Computed values

Crystal & Space group & System & Theory & Remark & Result \\
\hline
pyrochlore Ca$_{2}$Ta$_{2}$O$_{7}$ & - & -4.5% uniaxial strain along [111], other dimensions held & r²SCAN & - & lowest ω$_{opt}$(Γ) (< 0 if imaginary) 39.35 cm^-1; one-third of the trace of the high-frequency dielectric tensor 4.515; zero-frequency electronic refractive index (directional average) 2.125; Δn (n$_{e}$ − n$_{o}$) -0.023 \\
NbRh2 & Cmmm & - & optB88-vdW & - & density of states within about 0.2 eV of the Fermi energy 0.683 states/eV per atom \\
Ag$_{2}$GeS$_{3}$ & Cc & - & MGGAC & - & hole effective mass (harmonic mean over directions) 0.851 m₀ \\
ZnAl$_{2}$Se$_{4}$ & I$\bar{4}$2m & +2% biaxial strain in the (110) plane, other dimensions held & r²SCAN & without LO-TO splitting & highest-frequency Γ mode without LO–TO splitting 399 cm^-1 \\
MgZnPtO$_{4}$ & Imma & - & TPSSh & - & computed electronic band gap 2.07 eV \\
Zr4CdGa & I422 & -2% uniaxial strain along [110] & MACE-MPA-0 (machine-learned potential) & without LO-TO splitting & highest-frequency Γ mode without LO–TO splitting 179 cm^-1 \\
Zr2SiGeO8 & I-4m2 & - & r²SCAN & without LO-TO splitting & highest-frequency Γ mode without LO–TO splitting 974 cm^-1 \\
WAlO4 & Cmmm & +2.4% biaxial strain in the (010) plane & r²SCAN & - & computed electronic band gap 0.00 eV \\
Sn$_{2}$SeS & C2/m & - & GGA-PBEsol & - & lowest ω$_{opt}$(Γ) (< 0 if imaginary) 12.49 cm^-1 \\
Hf$_{2}$ZrS$_{2}$Se$_{4}$ & C2/m & -1% biaxial strain in the (001) plane & PET-OMat-S+D3(BJ) (machine-learned potential) & - & lowest ω$_{opt}$(Γ) (< 0 if imaginary) 57.32 cm^-1 \\
K$_{2}$NaInBr$_{4}$ & P2/m & - & HSE & - & unit-cell parameter a 7.955 Å; unit cell dimension b 4.616 Å; lattice parameter c 8.063 Å; mass per unit volume 3.183 g/cc; average distance from each atom to its closest neighbor 3.203 Å; angle between the a and c axes of the conventional cell 109.3 degrees \\
BaPbMgO$_{2}$Br$_{2}$ & Cm & - & LDA & doubtful: it includes the strain energy of another functional's geometry & E$_{form}$ -2.23 eV atom⁻¹ \\
In$_{4}$AlSb$_{5}$ & R3m & - & HSE & - & computed E$_{g}$^dir 0.597 eV; hole effective mass (harmonic mean over directions) 0.085 m₀ \\
CaOsO$_{4}$ & I4$_{1}$/a & - & MS-PBEl & - & electron band mass 2.03 m₀ \\
Cs$_{4}$SnPbSb$_{4}$ & I222 & - & PET-OMAD-S (machine-learned potential) & - & E$_{form}$ -0.35 eV atom⁻¹ \\
Au$_{3}$NbSe$_{2}$Te$_{2}$ & Cmm2 & - & GGA-PBEsol & - & S-wave velocity of the polycrystalline material 1.517 km s⁻¹; elastic Debye temperature θ$_{D}$ 165.1 K \\
Ga$_{3}$AlN$_{3}$Sb & Cm & +2.4% biaxial strain in the (001) plane, other dimensions held & GGA-PBEsol & without LO-TO splitting & highest-frequency Γ mode without LO–TO splitting 564 cm^-1 \\
SnGe$_{3}$Si$_{6}$ & Imm2 & +3% biaxial strain in the (100) plane & r2SCAN+rVV10 & - & V/N 23.0 A^3/atom \\
Ta4W & R-3m & - & PET-OMAD-S (machine-learned potential) & - & V/N 17.2 A^3/atom \\
HgZn$_{3}$S$_{3}$Te & P3m1 & - & PET-MAD-S 1.6 (machine-learned potential) & - & elastic tensor component C$_{44}$ 20.29 GPa; ν$_{VRH}$ 0.329; isotropic aggregate V$_{P}$ 4.082 km s⁻¹; S-wave velocity of the polycrystalline material 2.062 km s⁻¹; elastic Debye temperature θ$_{D}$ 241.0 K \\
LiAuH$_{2}$ & R$\bar{3}$m & -1% uniaxial strain along [11-20] & r²SCAN & - & E$_{strain}$ 0.157 meV atom⁻¹; axial stress under uniaxial loading (tensile positive) -0.474 GPa \\
Ru$_{4}$Al$_{7}$In$_{5}$ & Cm & - & r²SCAN & - & maximum zone-centre phonon frequency ω$_{max}$ of the modelled cell 385.4 cm^-1; ΔH$_{mix}$ relative to RuIn$_{3}$ (P42/mnm) and RuAl$_{3}$ (P42/mnm) 44.21 meV atom⁻¹ \\
Sr$_{2}$IrPdN$_{2}$ & Pmmm & - & MACE-MPA-0 (machine-learned potential) & - & E$_{form}$ -0.50 eV atom⁻¹ \\
Ga$_{5}$Al$_{2}$SbAs$_{6}$ & R3m & +3% uniaxial strain along [11-20] & GGA-PBEsol & - & V/N 23.9 A^3/atom \\